r2SCAN+rVV10 run on bare TiN(100) surface, reaction SiMe(NMe2)3 → C7H20N3Si* + H* (by C-H scission, with the H going to the surface's N; SiMe(NMe2)3 = tris(dimethylamino)(methyl)silane), in-plane cell area 1.16 nm² (remark: this method missed its lab check on barriers) finished: surface reaction barrier starting from the adsorbed state = 1.09 eV, transition-state level, with the zero of energy at the separated reactants = -0.22 eV